Calculated properties

Compound; Space group; System; Theory; Remark; Result
ZnIn2S4; P6_3mc; under uniaxial strain of -3% in the [1-100] direction; r²SCAN+rVV10; -; lowest optical phonon at the zone centre (negative if imaginary) 15.76 cm⁻¹
Pb2ZrTiO6; Pmm2; +4.5% biaxial strain in (001), no Poisson relaxation; r²SCAN; doubtful: the cells may differ in a second way, such as a distortion that only some of them made, so their differences needn't come from the stated change; calculated smallest direct gap 3.110 eV
Sb2Se3; -; sheet; optB88-vdW; -; ionization energy 5.89 eV
WMoS2Te2; P-6m2; under uniaxial strain of +0.5% in the [0001] direction; PBE+D3(BJ); -; calculated band gap 0.00 eV
CoAl2; Fddd; -; RPBE; -; volume 14.1 Å³ per atom
Ca2NbSnO6; I4/m; -; r²SCAN; -; volume 12.7 Å³ per atom
HfGeSi2Te8; P3m1; -; r²SCAN; -; "density 2.781 g/cm³; mean distance to the nearest neighbour 2.536 Å; lattice constant a 8.211 Å; lattice constant c 13.58 Å"
ScCu2GaO4; P312; -; LDA; -; electron effective mass 0.58 electron masses
CdHgAsCl; P3m1; -; MACE-MPA-0 (machine-learned potential); -; lowest optical phonon at the zone centre (negative if imaginary) -27.18 cm⁻¹
CuGaSi; P4/nmm; -4.5% equibiaxial strain in (001); GGA-PBE; doubtful; energy relative to the unstrained cell 15.02 meV/atom
Y2ScBiO6; R3; -; SevenNet-0 (machine-learned potential); -; formation energy -2.96 eV per atom
CrPdOSe; Pm; -; GGA-PBEsol; -; magnetic moment 0.00 μB per atom